Computed values

According to r2SCAN, C on Si's site next to Ge on Si's site in alpha-quartz SiO2 in P3221 (net spin 0 μB at charge 0 and 1 μB at charge -1) (remark: one charge is never the lowest (negative U)) has a ΔQ (0/-1) of 5.53 amu^½ Å and a largest atom displacement on changing charge state, 0/-1 of 0.68 Å. According to RPBE//r2SCAN+rVV10, the reaction Sc* + 3 F* + Ga(NMe2)3(g) → Sc vacancy + ScF2(NMe2)(g) + GaF(NMe2)2(g) at a top Sc atom (originally bonded to 6 F) on ScF3(100) at its sixfold site (1.62 nm² cell) (remark: r2SCAN+rVV10 missed its lab check on which materials etch; includes a rearrangement of the surface; the vacancy's form may be peculiar to r2SCAN+rVV10) has an overall reaction energy, normalized per atom removed of 4.51 eV. At the HSE06+D3(BJ) level, the H interstitial near the amorphous Al₂O₃/monolayer WSe₂ interface (4.8 Å into the amorphous Al2O3 from interface 1, bonded to 1 O at charge +1, bonded to 2 Al at charge -1, Fermi level at the VBM of monolayer WSe2, against H2 molecules) (remark: one site in one model; not checked against measurements) shows a formation energy for a defect charge of +1 of -0.80 eV. At the PBEsol on r2SCAN geometries level, an extra Hf atom in amorphous Ni55W45 (relaxed from the largest voids, mean over sites) (remark: the same calculation in r2SCAN missed its lab check; a learned potential made the glass; single hops understate the barrier to diffusion) shows a smallest single-jump activation barrier of 2.85 eV. At the rev-vdW-DF2 level, Rh(cod)Cp adsorbed on Rh(211) precovered with 7.9 NH per nm² (1.78 nm² cell, cod: 1,5-cyclooctadiene) (remark: this method missed its lab check on clean surfaces) shows a formation energy (against Rh(cod)Cp(g)) of -1.02 eV. At the HSE06 level, a Pd-on-Sn substitution (Pd_Sn) in tetragonal O₄SnZn₂ in P4₁22, No. 91 shows a nearest-neighbour Pd–O distance, charge state +2 of 1.98 Å, a Pd displacement from the ideal lattice site, charge state +2 of 0.15 Å, a nearest-neighbour Pd–O distance, charge state +1 of 1.96 Å, a Pd displacement from the ideal lattice site, charge state +1 of 0.07 Å, a nearest-neighbour Pd–O distance, charge state 0 of 1.98 Å and a Pd displacement from the ideal lattice site, charge state 0 of 0.06 Å. According to harmonic transition-state theory on RPBE//rev-vdW-DF2, CH₃CH(CH₃)OH* dissociation to CH₃CH(CH₃)O* + H* on Cl/Ru(0001) with 5.9 Cl atoms/nm² (1.02 nm² cell) (remark: any barrier to entering the layer is left out; may be too fast, as any rise to the separated fragments isn't counted) has a log10(sr) at 300 °C, with sr the reactive sticking coefficient without blocking by the layer of -13.4. According to r2SCAN ΔSCF, an In atom (with a share of the trapped electrons; neighbours O at 2.12 and 2.22 Å; nearest metal Ga at 3.09 Å; 2.48 Å from the defect) at an O vacancy holding one H (charge -1; as H on metal; the missing O was bonded to 2 In and 1 Ga; nearest metals Ga at 1.9 Å, In at 2.3 Å, In at 2.5 Å, In at 3.6 Å and Ga at 3.7 Å) in amorphous In-Ga mixed oxide with a molar In-to-Ga ratio of 1:1 (remark: not checked against measurements; a learned potential made the glass; it may ionize in a larger cell; metals trap two of the electrons, and in HSE06 such forms are almost never as stable as charge +1; without the cell's charged background, about 0.2 eV higher per unit of positive charge) has an In 3d binding energy relative to the average for indium in the defect-free film of -0.87 eV. According to r2SCAN, the N-terminated rock-salt TaN(111) / CsCl-type RuAl(110) junction (listed from the bottom up, matched at 12:8 surface cells, strained by up to 2.2%, each crystal's close-packed rows turned from the last one's by 8°) (remark: this method missed its lab check; an idealized interface; a layer is distorted or partly rebuilt; counted to the lower form of the bare face; it has moments that may be an artifact) has a W_adh for TaN (bottom)/RuAl (top) of 1.99 J/m². At the r2SCAN on HSE06 geometries level, an Os-on-Ga substitution (Os_Ga) in hexagonal GaN (charge +2, spin 1/2, about Cs symmetry, nucleus: Ga with 4 N at 1.91 to 2.05 Å, 3.21 Å from the atom with the most spin, mean of 2 alike) shows a CQ(⁶⁹Ga) of 32.8 MHz and a net unpaired spin inside the atomic Voronoi polyhedron of 0.012 electrons. At the r2SCAN level, I on a lattice site (I_Ge) in diamond-cubic Ge in Fd3̄m, No. 227 (charge +1) (remark: rough, as its electronic state depends on the k-points; sensitive to a small gap between the defect's levels) shows a spring constant for stretching between iodine and the closest germanium atom of 1.1 eV/Å² and a bond-stretching force constant between iodine and each of its 2nd to 4th closest germanium atoms of 1.0 eV/Å². According to r2SCAN+rVV10, Te-site CH₃ substitutional in a freestanding trigonal-prismatic (2H) MoTe₂ monolayer (remark: the same atoms are lower as another defect; not checked against measurements) has a formation energy when neutral (from graphite, H2 gas and solid Te) of 2.14 eV.